When B substituting for Ga adjacent to a N-site vacancy (B_Ga–V_N) in wurtzite gallium(III) nitride in No. 186 (charge +3, Cs symmetry, local vibrational mode: the 9th highest of 9, in a phonon gap) is calculated with r²SCAN (remark: its lab check passed, but had no case like this), the isotope shift of the harmonic wavenumber (¹⁰B in place of ¹¹B at the defect's B) is 3.7 cm-1.
When an O atom (bonded to 2 Si at 1.62 to 1.68 Å with an angle of 116°; 3.0 Å from the defect's centre; 0.4 Å into the amorphous SiO2 from the interface) at a Ge dangling bond (backed by two Si and one Ge) (charge 0; spin moment 1 μB; 1.4 Å into the Si0.75Ge0.25 from the interface) in a stack of SiO₂ on fully relaxed (001) Si₀.₇₅Ge₀.₂₅ is calculated with PBEsol ΔSCF on HSE06 geometries (remark: atoms' shifts narrowly missed their lab check; one small model of the interface; the alloy is an ordered stand-in), the initial-state part of the O 1s shift (relative to the mean line inside the amorphous SiO2 without the defect) is -0.13 eV and the final-state (screening) part of the O 1s shift (relative to the mean line inside the amorphous SiO2 without the defect) is -1.26 eV.